ωB97X-D3(BJ) predicts that gaseous ScCp2Br⁺ (doublet, cation of: bromobis(cyclopentadienyl)scandium) has a highest Hirshfeld spin population on one cyclopentadienyl ligand of 0.66 and an integrated spin density on the Br atom (Hirshfeld partitioning) of 0.23.